Computed values

Calculations on the splitting of Zr(OH)₂F-OZr(OH)₃ (ZrO₂ model cluster) at the Zr–O bond by H₂O₂ (its O–O bond remaining unbroken) under aqueous conditions (3 further explicit waters, etchant at 1 mol/L, a path on which the metal first binds the new group) with LC-ωPBE-D3(BJ)/SMD//B3LYP-D4 (remark: this method missed its lab check; no saddle was found, so a constrained structure stands in for it; includes the metal's uptake of water; the metal may hold too few waters; forms with a further bridge, which can be much lower, were left out) yield a Gibbs free energy change at 25 °C from the separated reactants to transition state 1 (Zr-O bond-forming step) of -32.5 kJ/mol. Calculations on the aqueous oxidation of the Si-Si bond of Si(OSiH3)(SiH3)2-SiH3 (a cluster model of silicon under its native oxide) by HO2⁻ (3 further explicit waters, etchant at 1 mol/L, multistep oxidation) with r2SCAN-D4/SMD//B3LYP-D4 (remark: this method missed its lab check; in ωB97M-V/SMD it lies below a neighboring minimum, so is no barrier from that side) yield a Gibbs free energy change at 25 °C from the separated reactants to transition state 1 (Si-O bond-forming step) of 16.5 kJ/mol. With r2SCAN-D4/SMD//B3LYP-D4, we obtain for the aqueous oxidation of the Si-Si bond of Si(AsH2)(SiH3)(OH)-SiH3 (a cluster model of silicon with arsenic) by H2O2 (3 further explicit waters, etchant at 1 mol/L, multistep oxidation) (remark: this method missed its lab check; in ωB97M-V/SMD it lies below a neighboring minimum, so is no barrier from that side) a ΔG at 25 °C from the separated reactants to the first transition state (Si–O bond formation with hydrogen transfer) of 54.0 kJ/mol. Calculations on the aqueous cleavage of the Si-F bond of Si(OSiH3)3-F (a cluster model of fluorinated SiO2) by OH⁻ (3 further explicit waters, etchant at 1 mol/L, associative path) with LC-ωPBE-D3(BJ)/SMD//B3LYP-D4 (remark: this method missed its lab check; no saddle was found, so a constrained structure stands in for it) yield a Gibbs free energy change at 25 °C from the separated reactants to transition state 1 (Si-O bond-forming step) of 46.9 kJ/mol. Calculations on the Mo–O bond-breaking reaction of the MoO₃ model cluster MoO₂(OH)-OMoO₂OH with HO₂⁻ (O–O bond retained) in water (3 further explicit waters, etchant at 1 mol/L, a path on which the metal first binds the new group) with r2SCAN-D4/SMD//B3LYP-D4 (remark: this method missed its lab check; the vibrations don't confirm a saddle; includes the metal's uptake of water; the metal may hold too few waters; forms with a further bridge, which can be much lower, were left out) yield a Gibbs free energy change at 25 °C from the separated reactants to transition state 1 (Mo-O bond-forming step) of -80.9 kJ/mol and a ΔG‡ for Mo-O bond cleavage via TS3 measured from the separated reactants at 25 °C of -78.7 kJ/mol. With DLPNO-CCSD(T)/CBS//B3LYP-D4 plus ωB97M-V/SMD solvation, we obtain for the aqueous cleavage of the Si-Si bond of SiH3-SiH3 (a cluster model of silicon) by NH3 (3 further explicit waters, etchant at 1 mol/L, direct path with no adduct) (remark: this method missed its lab check; no saddle was found, so a constrained structure stands in for it) a ΔG(TS1) vs. separated reactants (Si-N forms, Si-Si breaks, 25 °C) of 147.8 kJ/mol. With ωB97M-V/SMD//B3LYP-D4, we obtain for F⁻-induced Si–O scission of Si(OSiH₃)₂(NH₂)-OSiH₃ (SiON cluster model) in water (3 further explicit waters, etchant at 1 mol/L, associative path) (remark: this method missed its lab check; in ωB97M-V/SMD it lies below a neighboring minimum, so is no barrier from that side) a Gibbs free energy change at 25 °C from the separated reactants to transition state 1 (Si-F bond-forming step) of 33.8 kJ/mol. With ωB97M-V/SMD//B3LYP-D4, we obtain for aqueous-phase scission of the germanium–silicon bond in Ge(GeH₃)(SiH₃)(OH)-SiH₃ (a molecular model for SiGe) by the HF₂⁻ ion (3 further explicit waters, etchant at 1 mol/L, direct path with no adduct) (remark: this method missed its lab check; no saddle was found, so a constrained structure stands in for it) a Gibbs free energy change from the isolated reactants to the first transition state, where the germanium–fluorine bond forms and the germanium–silicon bond breaks, at 25 °C of 142.7 kJ/mol.